DFT results

formula, symmetry, functional, result
Cu3Au, P63/mmc, r2SCAN, imaginary dielectric function ε2 (interband only) at 0.5 eV 81; imaginary dielectric function ε2 (interband only) at 0.75 eV 22; imaginary dielectric function ε2 (interband only) at 1 eV 8.4; imaginary dielectric function ε2 (interband only) at 1.25 eV 5.1; imaginary dielectric function ε2 (interband only) at 1.5 eV 7.5; imaginary dielectric function ε2 (interband only) at 2 eV 12
SrNiAuGa2, "P4/nmm, #129", r2SCAN, imaginary dielectric function ε2 (interband only) at 3 eV 7.0; imaginary dielectric function ε2 (interband only) at 5 eV 5.6
Pt3AuB, R-3m, r2SCAN, imaginary dielectric function ε2 (interband only) at 0.5 eV 50; imaginary dielectric function ε2 (interband only) at 0.75 eV 55; imaginary dielectric function ε2 (interband only) at 1 eV 48; imaginary dielectric function ε2 (interband only) at 1.25 eV 29; imaginary dielectric function ε2 (interband only) at 1.5 eV 21; imaginary dielectric function ε2 (interband only) at 2 eV 14
Pd6As2Se, C2/m, r2SCAN, imaginary dielectric function ε2 (interband only) at 0.5 eV 80; imaginary dielectric function ε2 (interband only) at 0.75 eV 45; imaginary dielectric function ε2 (interband only) at 1 eV 37; imaginary dielectric function ε2 (interband only) at 1.25 eV 29; imaginary dielectric function ε2 (interband only) at 1.5 eV 26; imaginary dielectric function ε2 (interband only) at 2 eV 18